The S-vacancy pair (S_O–v_Si) in alpha-quartz SiO₂ (charge -1, spin 1/2, about C1 symmetry, nucleus: Si with 4 O at 1.62 to 1.83 Å and 1 S at 2.26 Å, 2.26 Å from the atom with the most spin) was studied in HSE06 (remark: this charge is never the stable one), where its local spin population from Voronoi analysis equals 0.013 electrons, its s-orbital spin population in the atom's PAW sphere equals -0.002 electrons, its integrated p spin density inside the atomic PAW sphere equals -0.001 electrons and its d-projected spin magnetization within the atom's PAW sphere equals 0.002 electrons.